Computed values

* gas-phase DEA channel InF(OH)<sub>2</sub> + e⁻ → InF(OH) + OH⁻: PBE0-D3(BJ)//ωB97X-D3(BJ) (remark: not checked against measurements) thermodynamic threshold energy at 0 K 1.73 eV
* gas-phase dissociative electron attachment e⁻ + SiMe(OSiH3) → SiMe⁻ + SiH3O: r2SCAN-D4//ωB97X-D3(BJ) (remark: not checked against measurements) thermodynamic threshold energy at 0 K 4.14 eV
* e + SiFClBr<sub>2</sub> → Br + SiFClBr+ + 2e (dissociative ionization, gas phase): ωB97M-V//ωB97X-D3(BJ) (remark: not checked against measurements) thermodynamic threshold energy at 0 K 11.91 eV
* the gas-phase dissociative ionization e⁻ + ZrF4(C2H4) → ZrF3(C2H4) + F⁺ + 2 e⁻: ωB97M-V//ωB97X-D3(BJ) (remark: not checked against measurements) thermodynamic threshold energy at 0 K 23.46 eV
* gas-phase dissociative ionization e⁻ + InMe(OH)2 → InMe(OH)⁺ + OH + 2 e⁻: ωB97M-V//ωB97X-D3(BJ) (remark: not checked against measurements) thermodynamic threshold energy at 0 K 10.40 eV
* gas-phase ion-pair formation e⁻ + SnH2(thf) → SnH(thf)⁺ + H⁻ + e⁻, thf: tetrahydrofuran: ωB97M-V//ωB97X-D3(BJ) (remark: not checked against measurements) thermodynamic threshold energy at 0 K 7.72 eV
* gas-phase dissociative ionization e⁻ + cyclopentanone → C5H7O⁺ (SMILES O=C1[CH]CCC1) (rearranged) + H + 2 e⁻: B2GP-PLYP-D3(BJ)//ωB97X-D3(BJ) (remark: this method's mean absolute error is over its lab check's limit) thermodynamic threshold energy at 0 K 11.20 eV
* gas-phase ion-pair formation e⁻ + SnMeEt → SnEt⁺ + CH3⁻ + e⁻: r2SCAN-D4//ωB97X-D3(BJ) (remark: not checked against measurements) thermodynamic threshold energy at 0 K 9.09 eV
* the gas-phase dissociative electron attachment e⁻ + MoCpCl2 → MoCl2 + Cp⁻: r2SCAN-D4//ωB97X-D3(BJ) (remark: not checked against measurements) thermodynamic threshold energy at 0 K 1.98 eV
* gas-phase DEA channel TiCl<sub>3</sub>(NC<sub>4</sub>H<sub>8</sub>) + e⁻ → TiCl<sub>3</sub> + NC<sub>4</sub>H<sub>8</sub>⁻, ligand: pyrrolidino: ωB97M-V//ωB97X-D3(BJ) (remark: not checked against measurements) thermodynamic threshold energy at 0 K 2.40 eV
* gas-phase dissociative electron attachment e⁻ + TaF5(OMe2) → TaF5⁻ + Me2O: B2GP-PLYP-D3(BJ)//ωB97X-D3(BJ) (remark: not checked against measurements) thermodynamic threshold energy at 0 K 0.09 eV
* dissociative ionization of gaseous Ir(SiH<sub>3</sub>)(CO)<sub>4</sub> to Ir(SiH<sub>3</sub>)(CO)<sub>3</sub>⁺ + CO + 2e⁻ by electron impact: B2GP-PLYP-D3(BJ)//ωB97X-D3(BJ) (remark: not checked against measurements) thermodynamic threshold energy at 0 K 9.69 eV
* gas-phase dissociative electron attachment e⁻ + SiMe3(OMe) → SiMe3 + OCH3⁻: PBE0-D3(BJ)//ωB97X-D3(BJ) (remark: not checked against measurements) thermodynamic threshold energy at 0 K 3.36 eV
* gas-phase ion-pair formation e⁻ + SiMe3(NMe2) → SiMe3⁺ + NMe2⁻ + e⁻: PBE0-D3(BJ)//ωB97X-D3(BJ) (remark: not checked against measurements) thermodynamic threshold energy at 0 K 9.67 eV
* gas-phase dissociative electron attachment e⁻ + SiF3(OEt) → SiF3 + OEt⁻: B2GP-PLYP-D3(BJ)//ωB97X-D3(BJ) (remark: not checked against measurements) thermodynamic threshold energy at 0 K 3.78 eV
* gas-phase dissociative ionization e⁻ + SiH3(OSiMe3) → SiH2(OSiMe3) + H⁺ + 2 e⁻: ωB97M-V//ωB97X-D3(BJ) (remark: not checked against measurements) thermodynamic threshold energy at 0 K 17.41 eV
* gas-phase dissociative ionization e⁻ + MoO2Cl2(NHMe2) → MoOCl2(NHMe2)⁺ + O + 2 e⁻: B2GP-PLYP-D3(BJ)//ωB97X-D3(BJ) (remark: not checked against measurements) thermodynamic threshold energy at 0 K 13.01 eV
* gas-phase dissociative electron attachment e⁻ + MgH(OEt) → MgH⁻ + OEt: r2SCAN-D4//ωB97X-D3(BJ) (remark: not checked against measurements; a structure keeps a stray imaginary mode) thermodynamic threshold energy at 0 K 3.14 eV
* dissociative ionization of gaseous MgF(OH) to MgF⁺ + OH + 2e⁻ by electron impact: PBE0-D3(BJ)//ωB97X-D3(BJ) (remark: not checked against measurements) thermodynamic threshold energy at 0 K 12.35 eV
* electron-induced loss of a singly charged fluorine cation from gas-phase ReO<sub>3</sub>F leaving neutral ReO<sub>3</sub> and 2 free electrons: PBE0-D3(BJ)//ωB97X-D3(BJ) (remark: not checked against measurements) thermodynamic threshold energy at 0 K 22.81 eV
* Cl-loss channel forming GeO⁻ in DEA to gaseous GeOCl: B2GP-PLYP-D3(BJ)//ωB97X-D3(BJ) (remark: not checked against measurements) thermodynamic threshold energy at 0 K 0.93 eV
* the gas-phase dissociative electron attachment e⁻ + MoO2Et → Mo(O)Et + O⁻: r2SCAN-D4//ωB97X-D3(BJ) (remark: not checked against measurements) thermodynamic threshold energy at 0 K 5.50 eV
* gas-phase negative ion production via e⁻ + CF<sub>3</sub>OCF=CF<sub>2</sub> → CF<sub>2</sub>OCFCF<sub>2</sub> + F⁻, parent molecule: perfluoro(methyl vinyl ether): r2SCAN-D4//ωB97X-D3(BJ) (remark: not checked against measurements) thermodynamic threshold energy at 0 K 2.02 eV
* the gas-phase dissociative electron attachment e⁻ + Cu(allyl) → Cu⁻ + allyl: PBE0-D3(BJ)//ωB97X-D3(BJ) (remark: not checked against measurements) thermodynamic threshold energy at 0 K 0.58 eV